{"compound": "ordered W0.6Mo0.4N", "space_group": "#8", "system": "neutral missing tungsten atom (VW) (site 3 of 3), 30-atom cell, from the pure elements", "method": "r2SCAN", "defect formation energy [eV]": -2.3}
{"compound": "InAlSe3", "space_group": "#161", "system": "neutral missing indium atom (VIn), 30-atom cell, from the pure elements", "method": "PET-OMAD-S (machine-learned potential)", "defect formation energy [eV]": 3.5}
{"compound": "LaIrSi3", "space_group": "I4mm", "system": "neutral Si vacancy (5-fold site), 45-atom cell, from the pure elements", "method": "r2SCAN", "defect formation energy [eV]": 1.9}
{"compound": "Sn4S5Se3", "space_group": "P3m1", "system": "neutral S vacancy (site 1 of 5), 36-atom cell, from the pure elements", "method": "MACE-MPA-0+D3(BJ) (machine-learned potential)", "defect formation energy [eV]": 1.7}
{"compound": "Cd5HgS6", "space_group": "#8", "system": "neutral missing cadmium atom (VCd) (site 1 of 5), 24-atom cell, from the pure elements", "method": "PBEsol", "defect formation energy [eV]": 3.8}
{"compound": "Nb3Rh", "space_group": "Pm-3n", "system": "neutral Nb vacancy, 32-atom cell, Rh-rich", "method": "PET-OMat-S (machine-learned potential)", "defect formation energy [eV]": 2.5}
{"compound": "Mg2AuCu3", "space_group": "#166", "system": "neutral antisite gold on the copper sublattice (AuCu), under -0.75% of biaxial strain in the (0001) plane ({111} on the underlying cubic axes), 24-atom cell, from the pure elements", "method": "WC", "remark": "doubtful: it includes the strain energy of another functional's geometry", "defect formation energy [eV]": -0.4}
{"compound": "HfZrO4", "space_group": "I41/a", "system": "neutral Zr-on-Hf antisite, 24-atom cell, from the pure elements", "method": "WC", "remark": "doubtful: it includes the strain energy of another functional's geometry", "defect formation energy [eV]": 0.2}
{"compound": "SrCuSb", "space_group": "#194", "system": "neutral missing copper atom (VCu), 24-atom cell, from the pure elements", "method": "PBEsol", "defect formation energy [eV]": 0.3}
{"compound": "In5GaPAs5", "space_group": "P3m1", "system": "neutral As vacancy (site 3 of 5), 36-atom cell, from the pure elements", "method": "PBEsol", "defect formation energy [eV]": 2.3}
{"compound": "ordered ZnSe0.5Te0.5", "space_group": "#156", "system": "neutral missing tellurium atom (VTe) (site 2 of 3), 36-atom cell, from the pure elements", "method": "MACE-MPA-0 (machine-learned potential)", "defect formation energy [eV]": 2.9}
{"compound": "GeBi2Sb2Te7", "space_group": "#156", "system": "neutral antisite antimony on the germanium sublattice (SbGe), 48-atom cell, from the pure elements", "method": "rVV10", "defect formation energy [eV]": 0.5}
{"compound": "Ag3Cd", "space_group": "P63/mmc", "system": "neutral Ag vacancy, 24-atom cell, Ag-rich", "method": "LDA", "remark": "doubtful: it includes the strain energy of another functional's geometry", "defect formation energy [eV]": 0.9}
{"compound": "AlSe", "space_group": "#12", "system": "neutral selenium interstitial (Se_i), 36-atom cell, Se-rich", "method": "r2SCAN+D3(BJ)", "defect formation energy [eV]": -0.4}
{"compound": "ordered Si0.5Ge0.5", "space_group": "#8", "system": "neutral missing germanium atom (VGe) (site 1 of 6), 36-atom cell, Ge-rich", "method": "PET-OMAD-S (machine-learned potential)", "defect formation energy [eV]": 2.6}
{"compound": "WGeSi", "space_group": "#107", "system": "neutral hydrogen at an interstitial site (H_i), 27-atom cell, from the pure elements", "method": "MACE-MPA-0 (machine-learned potential)", "defect formation energy [eV]": 1.0}
{"compound": "ordered Cd0.25Zn0.75O", "space_group": "#115", "system": "neutral cadmium interstitial (Cd_i), 32-atom cell, from the pure elements", "method": "PET-OMAD-S (machine-learned potential)", "defect formation energy [eV]": 3.5}
{"compound": "Zr8C3N5", "space_group": "P1", "system": "neutral C vacancy (site 3 of 3), 32-atom cell, from the pure elements", "method": "PET-OMat-S (machine-learned potential)", "defect formation energy [eV]": 1.5}
{"compound": "CoNiSi4", "space_group": "#166", "system": "neutral nickel interstitial (Ni_i), 24-atom cell, from the pure elements", "method": "PBEsol", "defect formation energy [eV]": 0.5}
{"compound": "GaSb", "system": "neutral missing gallium atom (VGa), 32-atom cell, Sb-rich", "method": "PBEsol", "defect formation energy [eV]": 1.8}
{"compound": "Ga2AlAs2Sb", "space_group": "#1", "system": "neutral missing gallium atom (VGa) (site 3 of 4), 24-atom cell, from the pure elements", "method": "SevenNet-0 (machine-learned potential)", "defect formation energy [eV]": 1.8}
{"compound": "ordered Al0.75In0.25N", "space_group": "#215", "system": "neutral antisite aluminum on the indium sublattice (AlIn), 32-atom cell, from the pure elements", "method": "MACE-MPA-0+D3(BJ) (machine-learned potential)", "defect formation energy [eV]": -3.2}
{"compound": "CuO", "space_group": "#131", "system": "neutral missing copper atom (VCu), 32-atom cell, Cu-rich", "method": "PBEsol", "remark": "doubtful", "defect formation energy [eV]": 1.4}
{"compound": "Hf2TiNbN4", "space_group": "#47", "system": "neutral oxygen at an interstitial site (O_i), 32-atom cell, from the pure elements", "method": "SevenNet-l3i5 (machine-learned potential)", "defect formation energy [eV]": -0.2}
{"compound": "tetragonal γ-LiAlO2", "system": "neutral oxygen interstitial (O_i), 32-atom cell, from the pure elements", "method": "PBE", "remark": "doubtful: it includes the strain energy of another functional's geometry", "defect formation energy [eV]": 1.8}
{"compound": "CoV2O6", "space_group": "#12", "system": "neutral missing vanadium atom (Va_V), 27-atom cell, from the pure elements", "method": "PBEsol", "remark": "doubtful", "defect formation energy [eV]": 9.0}
{"compound": "SnSi5Ge6", "space_group": "Pmm2", "system": "neutral Sn-on-Ge antisite (site 4 of 4), 24-atom cell, from the pure elements", "method": "PBEsol", "defect formation energy [eV]": 0.4}
{"compound": "MoSeS", "space_group": "#164", "system": "neutral antisite sulfur on the molybdenum sublattice (SMo) (next to 6 Se), 36-atom cell, from the pure elements", "method": "rev-vdW-DF2", "defect formation energy [eV]": 4.8}
{"compound": "Al2S3", "space_group": "#167", "system": "neutral missing aluminum atom (VAl), 30-atom cell, S-rich", "method": "LDA", "remark": "doubtful: it includes the strain energy of another functional's geometry", "defect formation energy [eV]": 3.2}
{"compound": "ordered W0.5Mo0.5Se2", "space_group": "#187", "system": "neutral tungsten interstitial (W_i), 24-atom cell, from the pure elements", "method": "MACE-MPA-0+D3(BJ) (machine-learned potential)", "defect formation energy [eV]": 2.9}
{"compound": "Ga4C3", "space_group": "#166", "system": "neutral missing carbon atom (VC) (6-fold site), 28-atom cell, C-rich", "method": "AM05", "remark": "doubtful: it includes the strain energy of another functional's geometry", "defect formation energy [eV]": 0.2}
{"compound": "GaAl2As2Sb", "space_group": "#156", "system": "neutral antisite aluminum on the antimony sublattice (AlSb), 24-atom cell, from the pure elements", "method": "SevenNet-l3i5 (machine-learned potential)", "defect formation energy [eV]": 1.6}